Calculated properties

r²SCAN predicts that an In atom (neighbours O at 2.10, 2.13, 2.14 and 2.18 Å; H at 1.92 Å; nearest metal In at 3.16 Å; 1.92 Å from the defect) at an O vacancy holding one H (charge +1; as H on metal; the missing O was bonded to 3 In and 1 Zn; nearest metals In at 2.2 Å, In at 2.3 Å, Zn at 2.5 Å, In at 2.6 Å and Ga at 3.3 Å) in amorphous multicomponent oxide with In, Ga and Zn cations in a mole ratio of 4:1:1 (remark: not checked against measurements; a learned potential made the glass; without the cell's charged background, about 0.2 eV higher per unit of positive charge; with the core hole its sign may differ) has an initial-state In 1s binding-energy shift (relative to its element's mean in the defect-free film) of 0.47 eV and an initial-state In 1s binding-energy shift (relative to the same atom without the defect) of 0.22 eV.

r²SCAN predicts that an In atom (neighbours O at 2.06, 2.17, 2.17, 2.22 and 2.23 Å; H at 1.92 Å; nearest metal In at 2.97 Å; 1.92 Å from the defect) at interstitial H (charge -1; as H on metal; nearest metals In at 1.9 Å, In at 2.0 Å, In at 2.2 Å, In at 3.0 Å and Zn at 3.3 Å) in amorphous InZnO_x (In/Zn = 2/1) (remark: not checked against measurements; a learned potential made the glass; usually not the lowest form at this charge; includes a lasting rearrangement of the glass; without the cell's charged background, about 0.2 eV higher per unit of positive charge; with the core hole its sign may differ) has an initial-state In 1s binding-energy shift (relative to its element's mean in the defect-free film) of 0.01 eV and an initial-state In 1s binding-energy shift (relative to the same atom without the defect) of 0.31 eV.

r²SCAN predicts that an In atom (bonded to 5 O and 1 H; to 6 O without the defect; 1.92 Å from the defect) at an O vacancy with one H 3.8 Å away (charge -1; as H on metal; the missing O was bonded to 3 In; the metals nearest to the vacant site are In at 1.8 Å, In at 1.9 Å, In at 2.2 Å, In at 3.5 Å and In at 3.5 Å) in am-In2O3 (remark: not checked against measurements; a learned potential made the glass; it may ionize in a larger cell; metals trap two of the electrons, and in HSE06 such forms are almost never as stable as charge +1; without the cell's charged background, about 0.2 eV higher per unit of positive charge; with the core hole its sign may differ) has an initial-state In 1s binding-energy shift (relative to its element's mean in the defect-free film) of -0.07 eV and an initial-state In 1s binding-energy shift (relative to the same atom without the defect) of 0.28 eV.

r²SCAN predicts that an In atom (bonded to 5 O; 3.22 Å from the defect) at an O vacancy (charge 0; the missing O was bonded to 2 In and 1 Ga; nearest metals Ga at 1.5 Å, In at 1.6 Å, In at 2.3 Å, In at 3.2 Å and In at 3.5 Å) in amorphous multicomponent oxide with In, Ga and Zn cations in a mole ratio of 10:1:1 (remark: not checked against measurements; a learned potential made the glass; with the core hole its sign may differ) has an initial-state In 1s binding-energy shift (relative to its element's mean in the defect-free film) of 0.21 eV and an initial-state In 1s binding-energy shift (relative to the same atom without the defect) of -0.03 eV.

r²SCAN predicts that an In atom (bonded to 6 O; 2.51 Å from the defect) at interstitial H (charge -1; as a hydroxyl; nearest metals In at 2.5 Å, In at 2.5 Å, Ga at 2.5 Å, Ga at 2.6 Å and In at 2.6 Å) in amorphous InGaO_x (In/Ga = 1/2) (remark: not checked against measurements; a learned potential made the glass; metals trap two of the electrons, and in HSE06 such forms are almost never as stable as charge +1; without the cell's charged background, about 0.2 eV higher per unit of positive charge; with the core hole its sign may differ) has an initial-state In 1s binding-energy shift (relative to its element's mean in the defect-free film) of -0.18 eV and an initial-state In 1s binding-energy shift (relative to the same atom without the defect) of 0.04 eV.

r²SCAN gives an In atom (neighbours O at 2.14, 2.17, 2.25, 2.25 and 2.28 Å; H at 1.84 Å; nearest metal Ga at 3.02 Å; 1.84 Å from the defect) at an O vacancy holding two H (charge +2; as one H on metal and a hydroxyl; the missing O was bonded to 4 In; nearest metals In at 2.1 Å, In at 2.5 Å, In at 2.6 Å, In at 3.1 Å and In at 3.7 Å) in amorphous multicomponent oxide with In, Ga and Zn cations in a mole ratio of 3:1:1 (remark: not checked against measurements; a learned potential made the glass; without the cell's charged background, about 0.2 eV higher per unit of positive charge; with the core hole its sign may differ) an initial-state In 1s binding-energy shift (relative to its element's mean in the defect-free film) of 0.08 eV and an initial-state In 1s binding-energy shift (relative to the same atom without the defect) of 0.04 eV.

r²SCAN gives an In atom (bonded to 5 O; to 6 O without the defect; 3.18 Å from the defect) at an O vacancy holding two H (charge +2; as one H on metal and a hydroxyl; the missing O was bonded to 3 In and 1 Zn; nearest metals Zn at 1.8 Å, In at 2.2 Å, In at 2.3 Å, In at 2.8 Å and In at 3.0 Å) in amorphous InZnO_x (In/Zn = 1/1) (remark: not checked against measurements; a learned potential made the glass; without the cell's charged background, about 0.2 eV higher per unit of positive charge; with the core hole its sign may differ) an initial-state In 1s binding-energy shift (relative to its element's mean in the defect-free film) of 0.36 eV and an initial-state In 1s binding-energy shift (relative to the same atom without the defect) of 0.14 eV.

r²SCAN predicts that an In atom (bonded to 6 O; 2.71 Å from the defect) at interstitial H (charge +1; as a hydroxyl; nearest metals Ga at 2.6 Å, Ga at 2.6 Å, In at 2.7 Å, Zn at 2.8 Å and Ga at 2.8 Å) in amorphous In-Ga-Zn oxide (In:Ga:Zn = 2:3:1) (remark: not checked against measurements; a learned potential made the glass; includes a lasting rearrangement of the glass; without the cell's charged background, about 0.2 eV higher per unit of positive charge; with the core hole its sign may differ) has an initial-state In 1s binding-energy shift (relative to its element's mean in the defect-free film) of -0.20 eV and an initial-state In 1s binding-energy shift (relative to the same atom without the defect) of 0.05 eV.